Simulation summary

Calculations on the reaction SiH3(g) + H* → SiH4(g) (abstraction by a radical) at a surface Si atom on H-terminated Si(110) (in-plane supercell area 1.25 nm²) with HSE06-D3(BJ)//r²SCAN+rVV10 with a CCSD(T) cluster correction (remark: not checked against measurements) yield a reaction energy after desorption of the gaseous product, relative to the separated reactants of -0.55 eV, a reaction energy from separated reactants to adsorbed products, before desorption of -0.74 eV and an energy needed to release the adsorbed product into the gas phase of 0.19 eV.
With r²SCAN+rVV10, we obtain for the reaction Mo(CO)6 → Mo(CO)5* + CO* at a full inhibitor layer of methanethiol (bound by MeSH → CH3S* + ½ H2; 7.8 per nm²), less one molecule per cell, on Mo(110) (clean surface) (in-plane cell area 1.54 nm²) (remark: not checked against measurements; from a constrained structure, not a true saddle; other bonds change too; the inhibitors move aside, over an unknown barrier) a transition-state energy relative to the separated reactants of 1.12 eV, an activation barrier relative to the adsorbed state of 1.61 eV and a transition-state energy difference between the inhibited and uninhibited surfaces (inhibited − uninhibited, each at its best site) of 6.44 eV.
Calculations on the gas-phase reaction B(OMe)3 + NH3 → B(NH2)(OMe)2 + MeOH with r²SCAN-D4//PBE0-D3(BJ) (remark: not checked against measurements) yield a ΔH(298 K) of reaction of 36.7 kJ/mol.
Calculations on Pca2₁ Hf₀.₅Zr₀.₅O₂ with 6.25% Ce on the cation sites ((111) film, +2% biaxial strain, Hf₁₅Zr₁₅Ce₂O₆₄ SQS cell, single domain, axis 1 = long axis, axis 3 ∥ P (fluorite reference)) with LDA (remark: not checked against measurements) yield an elastic stiffness C11 of 344 GPa, an elastic stiffness C22 of 383 GPa, an elastic stiffness C33 of 373 GPa, an elastic stiffness C23 of 126 GPa, an elastic stiffness C13 of 107 GPa and an elastic stiffness C12 of 134 GPa.
With scalar-relativistic Hartree-Fock, we obtain for the iodine–mercury neutral-atom pair in isolation (zero of energy at infinitely separated atoms, lowest electronic state obtained) (remark: not checked against measurements) an interaction potential at an internuclear distance of 0.9 Å of 580.7 eV, an interaction potential at an internuclear distance of 1 Å of 370.4 eV, an interaction potential at an internuclear distance of 1.1 Å of 237.1 eV, an interaction potential at an internuclear distance of 1.2 Å of 153.3 eV, an interaction potential at an internuclear distance of 1.3 Å of 100.2 eV and an interaction potential at an internuclear distance of 1.4 Å of 66.22 eV.
Calculations on AlF* on Rh(211) (slab cell with a surface area of 1.07 nm²) with r²SCAN+rVV10//rev-vdW-DF2 (remark: not checked against measurements; the slab's lower magnetic state isn't used) yield a ΔE_ads per adsorbate (mean, 0.9 nm^-2, negative = exothermic) of -4.48 eV, a ΔE_ads per adsorbate (mean, 5.6 nm^-2, negative = exothermic) of -4.72 eV and a ΔE_ads per adsorbate (mean, 11.2 nm^-2, negative = exothermic) of -4.45 eV.
With r²SCAN on r²SCAN+rVV10 geometries, we obtain for a surface O atom (bonded to Si, and to Mo of the adsorbate; 0.1 Å above the adsorbate-free surface's top heavy atom) beside reacted MoOCl4 (split into Cl3MoO (on O) and Cl (on Si)) on a-SiO₂ (4.1 F/nm²) (surface concentration Γ = 0.69 nm⁻²) (remark: one small patch, and a learned potential made the glass; the surface is metastable, as it has a lower form; other products may be lower) a Bader charge on O in the ground state of -1.31 e and a final-state partial charge on O from Bader analysis, including the charge of the core hole of -0.81 e.
Calculations on gaseous Pb(OH)3 with PBE0-D3(BJ) yield a R(Pb-O), central atom-ligand of 2.096 Å, a partial charge on the central Pb from IAO population analysis of 1.26 e and an atoms-in-molecules (AIM) charge of the central Pb atom of 1.56 e.
With HSE06, we obtain for Be-for-Sn substitution in a freestanding 1T-phase SnS₂ monolayer (remark: not checked against measurements) a formation energy when neutral (from hcp Be and α-Sn) of 0.94 eV.
Calculations on Fe on Ga's site next to a vacancy of N in wurtzite GaN (P63mc) (charge 0, spin 2, about Cs symmetry, nucleus: Ga with 4 N at 1.91 to 1.96 Å, 3.21 Å from the atom with the most spin, mean of 2 alike) with DD-PBE0 on HSE06 geometries yield an e²qQ/h for ⁶⁹Ga of -9.20 MHz and a net unpaired spin inside the atomic Voronoi polyhedron of 0.006 electrons.
Calculations on the surface reaction CH₃C(CH₂)CHC(CH₂)CH₂_ads → CH₃C(CH)CHC(CH₂)CH₂_ads + H_ads on single-crystal Ru(101̄5) with RPBE//rev-vdW-DF2 yield an activation barrier relative to the adsorbed reactant of 0.78 eV.
Calculations on Ir(CH₂CHCH) on Al/Ir-terminated IrAl(110) with rev-vdW-DF2 (remark: this method missed its lab check) yield a ΔE_f (vs. Ir(s), CH₄(g), H₂(g)) of 3.58 eV.
Calculations on Hf adsorbed on free-standing monolayer 1T-PtSe₂ with rev-vdW-DF2 (remark: the same atoms are lower as another defect; not checked against measurements) yield a q = 0 formation energy w.r.t. hcp Hf of -0.05 eV.
Calculations on CaNiIn₂ (Cmcm) (r²SCAN meta-GGA geometry, axes labelled b, c, a from longest to shortest) with r²SCAN + Boltzmann transport with a constant mean free path (remark: not checked against measurements) yield a Δρ_⊥/ρ_0 (orbital, averaged over three axes, Bλ = 100 T·nm) of 2.3 %, a Δρ_⊥/ρ_0 (orbital, averaged over three axes, Bλ = 1000 T·nm) of 50 %, a longitudinal orbital magnetoresistance Δρ/ρ at Bℓ = 100 T nm, averaged over three axes of 0.72 % and a longitudinal orbital magnetoresistance Δρ/ρ at Bℓ = 1000 T nm, averaged over three axes of 17 %.
Calculations on a freestanding nanosheet of polar Pmn2_1-phase HfO₂ with (110) faces and 5 cation layers (Miller indices referred to a 3.4 × 5.1 × 3.8 Å cell, under -3% biaxial strain, clean surfaces) with one-shot HSE06 on r²SCAN+rVV10 orbitals and geometries (remark: not checked against measurements) yield a surface formation energy (mean of both faces, relative to the equally strained crystal) of 1.1 J/m^2, an energy relative to the unstrained bulk monoclinic (P21/c) phase of 495.9 meV per cation and an E_bulk(parent crystal, same strain) − E_bulk(monoclinic P21/c, unstrained) of 196.0 meV per cation.
Calculations on the reaction [Zr(OH)₄(H₂O)₂] + CH₄N₂O ⇌ [Zr(CH₄N₂O)(OH)₄(H₂O)] + H₂O in aqueous solution (ligand, in any protonation state: urea) with r²SCAN-D4/SMD//B3LYP-D4 with no outer waters (remark: not checked against measurements, and ωB97M-V/SMD's mean absolute error on binding constants is 8.1 log units) yield a common logarithm of the reaction equilibrium constant at 25 °C of 1.2.
Calculations on the reaction Br(g) → Br(surface) on clean Al(111) surface after uptake of 14.5 Br atoms/nm² (0.83 nm² slab cell) with r²SCAN+rVV10 (remark: this method missed its lab check; a rebuilt layer, which a real surface needn't reach) yield a mean ΔE_rxn from zero up to this coverage of -2.99 eV.
With CCSD(T)//PBE0-D3(BJ), we obtain for the gas-phase reaction ZrBr2 → ZrBr + Br (remark: not checked against measurements; a ground state's spin is unsure; spin-orbit coupling is treated only roughly) a BDE at 298 K of 465.6 kJ/mol.
Calculations on the reaction BCl3 → BCl2* + Cl* (dissociative adsorption) on clean tungsten (110) surface (in-plane supercell area 1.13 nm²) with RPBE//r²SCAN+rVV10 (remark: not checked against measurements) yield an adsorption energy before reaction (negative if bound) of -0.85 eV, an energy change on going from the separated reactants to the product of -1.60 eV and an energy of the product at the best site found, relative to the separated reactants of -1.64 eV.
Calculations on the reaction Si-N + NH3 → Si-NH2 + H-N of one molecule with one Si-N bond in Si₂N₂O glass (one reaction site chosen for its low-lying saddle point, scissile bond 1.76 Å, target Si with a first shell of 2 O and 2 N, leaving N shared by 3 Si at 116° and 130° to the scissile bond) with r²SCAN on r²SCAN+rVV10 geometries (remark: not checked against measurements; a learned potential made the glass) yield a relative energy ΔE of the reactant complex (free gas + empty glass = 0) of 0.15 eV.
Calculations on an O atom (neighbours In at 2.05 Å (which has 4 O), Zn at 2.12 Å (4 O), Zn at 2.14 Å (5 O), Zn at 2.19 Å (5 O); 2.74 Å from the defect) at an O vacancy (charge 0; the missing O was bonded to 1 In and 3 Zn; nearest metals In at 1.7 Å, Zn at 1.8 Å, Zn at 1.9 Å, Zn at 2.3 Å and Zn at 3.4 Å) in a-InZnO (In:Zn = 1:3) (1 eV broadening applied, energy calibrant: measured ZnO peak) with LAK with a full core hole on r²SCAN geometries (remark: such values missed their lab check; a learned potential made the glass) yield an O K-edge absorption onset at a cross section of 0.25 Mb of 530.52 eV, a center of mass of the O K-edge XAS spectrum between 528 and 548 eV of 537.86 eV, an energy of the 1st of 4 peaks in the oxygen K-edge X-ray absorption spectrum of 533.8 eV, an E_peak (O K-edge XAS, 2nd of 4 peaks) of 535.2 eV, an O K-edge absorption peak energy (3rd of 4 peaks) of 536.6 eV and a 4th peak energy in O K-XANES (of 4 peaks) of 543.7 eV.
With DD-r²SCAN, we obtain for O(C)–P(Si) in 3C-silicon carbide (energetically preferred configuration in each charge state) (remark: the pair may not be bound; not checked against measurements) a (2+/+) level relative to the valence band maximum of 1.21 eV, a pressure derivative of the (+2/+1) level position above the valence-band maximum of 6 meV/GPa and a d[E_C − ε(+2/+1)]/dP of -8 meV/GPa.
With HISS, we obtain for an O vacancy in amorphous In-Ga oxide (In:Ga = 3:1) (180-atom sample no. 8, Fermi level at the conduction band minimum, against ½O2) (remark: a learned potential made the glass; not checked against measurements; corrected for the glass's own relaxation) a minimum formation energy among the sites for charge +2 of 1.98 eV.
Calculations on monoclinic (P21/c) Hf0.5Zr0.5O2 with Y on 6.25% of the cation sites, Ti on 3.12% of the cation sites and compensating vacancies on 1.56% of the O sites (stress-free, one quasi-random Zr15Hf14Y2TiO63 cell) with PBEsol (remark: not checked against measurements) yield a direction-averaged optical permittivity of 5.09.
With HISS, we obtain for O-deficient site (V_O) with added H close to the a-Al₂O₃/a-InGaZn₄O₇ interface (0.1 Å into the a-Al₂O₃ from interface 1) (remark: one site in one model; one charge is only metastable; the glass itself may hold the carrier; the passivant doesn't stay bonded at the defect; a nearby site is lower; a lower state of another sort isn't counted; includes a wider rearrangement of the stack; its depth differs with its charge; the same calculation in HSE06 missed its lab check) a defect level (+3/+2) above E_V of a-InGaZn₄O₇ of 4.37 eV.
Calculations on an O atom (bonded to 2 Ga and 1 Zn at 1.82 to 2.06 Å) in a-InGaZnO (In:Ga:Zn = 1:3:6) (no defects, quench #3) with r2SCAN (remark: such values missed their lab check; a learned potential made the glass) yield a ¹⁷O quadrupole coupling constant (C_Q) of 4.59 MHz and a quadrupolar asymmetry of 0.14.
Calculations on Ta(Sc) in Al₃Sc (scandium trialuminide) (Pm3̄m) with RPBE (remark: not checked against measurements) yield a formation energy relative to the most stable Ta site in the extreme Al-rich limit, where a native defect has zero formation energy of 0.00 eV, a formation energy relative to the most stable Ta site in the extreme Sc-rich limit, where a native defect has zero formation energy of 0.71 eV and a formation energy relative to the most stable Ta site, at the midpoint of the chemical potential range of 0.00 eV.
With LAK on r²SCAN geometries, we obtain for an O atom (bonded to 3 Ga; to 1 In and 2 Ga without the defect; 2.43 Å from the defect) at interstitial H (charge -1; as H on metal; nearest metals Ga at 1.7 Å, In at 2.0 Å, Ga at 3.1 Å, Ga at 3.2 Å and Ga at 3.2 Å) in a-InGaO (In:Ga = 1:5) (remark: such values missed their lab check; a learned potential made the glass; usually not the lowest form at this charge; includes a lasting rearrangement of the glass) a ¹⁷O quadrupole coupling constant (C_Q) of 4.52 MHz.
Calculations on gaseous Ir(N(CH3)2)F5 with ωB97X-D3(BJ) (remark: spin-contaminated) yield a dipole moment μ of 9.05 D.
With r²SCAN+rVV10, we obtain for AlCl3 adsorbed on fluorinated hexagonal La2O3(0001), with 15.0 F per nm² (molecularly adsorbed at 0.83 per nm²) (remark: one of several forms of this termination; the surface is metastable, as it has a lower form; a bond of the surface opens) a deformation energy of the substrate of 2.68 eV, an E(adsorbate in adsorbed geometry) − E(relaxed free adsorbate) of 2.76 eV, an interaction energy of adsorbate and substrate frozen in their adsorbed geometries of -8.03 eV, a nonlocal dispersion component of E_ads of -0.39 eV, a zero-point energy change upon adsorption (ΔZPE) of 0.04 eV and a maximum harmonic frequency of the adsorbate of 538 cm^-1.
Calculations on an O atom (bonded to 2 In and 2 Zn; 3.10 Å from the defect) at an O vacancy (charge 0; the missing O was bonded to 3 In; nearest metals In at 1.7 Å, In at 1.8 Å, In at 2.2 Å, In at 3.2 Å and Ga at 3.6 Å) in a-InGaZnO (In:Ga:Zn = 3:1:1) with r2SCAN (remark: not checked against measurements; a learned potential made the glass; with the core hole its sign may differ) yield a ΔE_B(O 1s, initial state) with respect to the pristine-film O average of -0.33 eV and a defect-induced initial-state shift in the O 1s binding energy of the same atom of -0.08 eV.
Calculations on intact Al–O bond near the amorphous Al₂O₃/amorphous SiO₂ interface (0.6 Å into the amorphous Al2O3 from interface 1, total charge 0, reaction: Al-O + H2O → Al-OH + H-O) with HSE06 (remark: one path at one site in one model; the bonds that change differ from those named; an end point may not be fully relaxed; more than one step, with one saddle converged; not checked against measurements) yield a relative energy of the transition state (zero: separated neutral site and H₂O gas molecule) of 0.21 eV.